tetragonal ordered GaP0.5Sb0.5(110) (I-42d, tetragonal), 8.2 Å film by r²SCAN => conduction band minimum below the vacuum level 3.97 eV
rhombohedral ordered Ga0.5Al0.5Sb (R3m, rhombohedral) by r²SCAN+SOC => calculated largest gap near EF 0.622 eV, calculated HOMO-LUMO gap 0.622 eV